rearranged form of amorphous Al2O3 with F, one impact of a neutral 15 eV Ar atom, incident along the normal, aimed at a point 0.1 Å from the highest atom, which is F, on a line that passes 0.07 Å from F 1.3 Å above the top and 0.98 Å from Al at the top, slab at 0 K, depths below the host's highest atom, negative above it; r2SCAN molecular dynamics (remark: the total energy wasn't well conserved; one trajectory, not a mean; a learned potential made the glass); substrate kinetic energy E_k at 105.2 fs 5.43 eV; substrate kinetic energy E_k at 147.1 fs 6.58 eV; substrate kinetic energy E_k at 188.8 fs 5.25 eV; substrate kinetic energy E_k at 229.9 fs 5.18 eV; substrate kinetic energy E_k at 313.9 fs 4.93 eV; substrate kinetic energy E_k at 355.9 fs 4.42 eV
NbSi2 (space group P6222), P migration by the interstitial mechanism, on the way P takes a site of Si and pushes that atom out, in the fastest direction, along [001], under 1 bar of P2, as if the solution stayed dilute and no compound formed; PBEsol + harmonic transition-state theory on rescaled r2SCAN geometries and vibrations (remark: not checked against measurements; one saddle of the network is mostly a move of host atoms, with an assumed prefactor); log₁₀ of the permeability Φ (atoms m⁻¹ s⁻¹) at 100 °C -16.7; log₁₀ of the permeability Φ (atoms m⁻¹ s⁻¹) at 400 °C -1.7; log₁₀ of the permeability Φ (atoms m⁻¹ s⁻¹) at 800 °C 5.4
near-interfacial B_Si defect with H incorporated in Si4O5N2-on-Si(001), 3.5 angstroms inside the silicon from interface 1; HSE06 (remark: one site in one model); net spin magnetic moment in charge state -1 1 Bohr magnetons; maximum on-site spin moment from Hirshfeld partitioning, on Si, charge state -1 0.30 Bohr magnetons
Al(CH3CH(CH2)CH3)3 adsorbed on Al-terminated RuAl(100) precovered with 1.9 tmm per nm², 1.61 nm² cell, tmm: trimethylenemethane; RPBE//rev-vdW-DF2 (remark: the same calculation in rev-vdW-DF2 missed its lab check on clean surfaces); E_ad (negative = bound) 0.58 eV
bare Al(111) surface, ordered monolayer of the phosphonic acid C11H25O4P (R-PO(OH)2 → RPO3H* + ½ H2, R = 11-hydroxyundecyl), areal density 4.15 nm⁻², 2-molecule supercell; optB88-vdW on rev-vdW-DF2 geometries (remark: not checked against measurements; noisy by about 0.05 eV); substrate workfunction (WF) before SAM deposition 4.21 eV
ordered Hf0.5Zr0.5O2 (space group Pc), Y on the Hf site next to H in an interstitial position (Y_Hf–H_i), polar orthorhombic phase, Hf and Zr in alternate (001) planes, charge +1, spin 1/2, about C1 symmetry, nucleus: Hf with 7 O at 2.07 to 2.16 Å and 1 H at 2.42 Å, 3.22 Å from the atom with the most spin; PBEsol on HSE06 geometries (remark: the isotropic part lacks core polarization); Hf-177 isotropic HFCC -4.60 MHz; axial part (A∥ − A_iso)/2 of the ¹⁷⁷Hf hyperfine tensor -0.11 MHz
polar o-phase (Pca21) HfO2 (111) film with 6 layers of metal ions and vacuum on both sides, polar c axis, 1×2 cell, 2 OH⁻ on the P+ face and 2 H⁺ on the P− face, 2 La_Hf + 1 V_O per 90 Å² cell, La in the outermost cation layer of the P+ face; PBEsol on r2SCAN+rVV10 geometries (remark: not checked against measurements); ΔE_sol(La) (hex. La2O3 in, monoclinic HfO2 out) -1.535 eV per La
Hf(NH3)Cl4(a) → Hf(NH3)Cl3(a) + Cl(a) on HfN(100)-Hf/N; r2SCAN+rVV10//rev-vdW-DF2 (remark: the same calculation in rev-vdW-DF2 missed its lab check); activation barrier relative to the adsorbed reactant 0.95 eV
an extra Ta atom in amorphous Ti35Al15N50, relaxed from the largest voids, mean over sites; RPBE on r2SCAN geometries (remark: the same calculation in r2SCAN missed its lab check; a learned potential made the glass; single hops understate the barrier to diffusion); E_m of the easiest single hop 1.97 eV; solution energy at the saddle point of the lowest-barrier hop, relative to bulk Ta 2.41 eV
cubic In2O3, Hf on the In site next to an O interstitial (Hf_In–O_i), charge -1, C1 symmetry, local vibrational mode: the 3rd highest of 5, mostly of atoms other than the defect's O; PBEsol at r2SCAN's lattice (remark: its lab check passed, but had no case like this; may lie within the host's longitudinal optical band); vibrational wavenumber in the harmonic approximation using a cell with 80 sites and a single k point 662 cm⁻¹
amorphous 2:3:1 indium-gallium-zinc oxide, In atom (bonded to 6 O at 2.05 to 2.38 Å), defect-free, melt-quenched sample 5; HSE06 on r2SCAN geometries (remark: such values missed their lab check, which had only other elements; a learned potential made the glass); quadrupole coupling constant C_Q of ¹¹⁵In 170 MHz
indium gallium oxide (amorphous, 1 In per 5 Ga), Ga atom (bonded to 4 O and 1 H; to 4 O without the defect; 1.76 Å from the defect) at an O vacancy holding one H (charge +1; as H on metal; the missing O was bonded to 3 Ga; nearest metals Ga at 1.8 Å, Ga at 1.9 Å, Ga at 2.2 Å, Ga at 3.6 Å and Ga at 3.8 Å); r2SCAN (remark: such values missed their lab check; a learned potential made the glass); C_Q(⁷¹Ga) -19.4 MHz; η (EFG) 0.34
baddeleyite (ZrO2), Rh on the Zr site (Rh_Zr), charge +1, spin 1, about C1 symmetry, nucleus: Rh with 6 O at 1.82 to 2.14 Å, part of the defect and with the most spin; r2SCAN on HSE06 geometries; Voronoi atomic spin population ρ 1.079 electrons
additional O atom in a-W4N, without quantum tunnelling, averaged across cells; r2SCAN + harmonic transition-state theory (remark: not checked against measurements; a site's energy may be too low, if the glass itself settled; a most stable site has a host atom moved to another place, and a lower one may have been missed; the glass itself settled at a site, which makes this unsure; a cell of the glass isn't fully settled; the settled glass's own saddles weren't calculated, which makes the barrier unsure; the search's rougher settings may have chosen the wrong site or path; for H in metallic glasses such barriers are mostly above the measured ones; a learned potential made the glass; may be off by several orders of magnitude); log10 of the diffusion coefficient in m²/s at 25 °C -44.9; log10 of the diffusion coefficient in m²/s at 100 °C -37.2; log10 of the diffusion coefficient in m²/s at 400 °C -23.6
reaction AlH3(N(CH3)3)* → AlH2(N(CH3)3)* + H* on Al/Sc-terminated Al3Sc(111) precovered with 3.4 N(CH3)2 per nm², A = 1.16 nm²; optB88-vdW//rev-vdW-DF2 (remark: the same calculation in rev-vdW-DF2 missed its lab check on clean surfaces' barriers; the layer rearranges into a higher form than its reference, and a lower one may exist; an adsorbed state may be short-lived); activation barrier relative to the adsorbed reactant 0.11 eV
clean (110)-oriented GaAs surface, C atom (bonded to 3 H and N; one of 8 alike) of intact adsorbed Zr(NMe2)4, 0.74 nm⁻² coverage; r2SCAN on r2SCAN+rVV10 geometries; C Bader charge (ground state) 0.41 e; C Bader charge (core-hole state, incl. hole charge) -0.75 e; core-hole-induced increase in the adsorbate's Bader electron count (overestimates CT) 0.22; initial-state C 1s CLS range over like atoms (max − min) 0.39 eV